Q: What does r²SCAN+rVV10 give for GaC3N5 (P2/m)?
A: The density is 2.39 g/cm³, the energy above competing phases is 128 meV/atom, the cohesive energy is 5.62 eV/atom and the states at Fermi level is 0.10 per eV per atom.

Q: What does r²SCAN+U+rVV10 give for CoTa₂O₇ (P-1)?
A: The density is 7.75 g/cm³ and the energy above competing phases is 79 meV/atom.